DFT results

Compound; Space group; Functional; MCIA on the silicon (111) substrate for mismatch up to 2% [Å²]; in-plane strain for the best simple epitaxial match to the silicon (111) substrate [%]
UMn₆Ge₆; No. 71; r2SCAN; 218; 17.9